RbCdAuSe2 (Cmme)
functional: r²SCAN+rVV10
distance to the next valence band: 0.13 eV

Pb3CdCl8 (C222)
functional: r²SCAN+rVV10
distance to the next valence band: 0.75 eV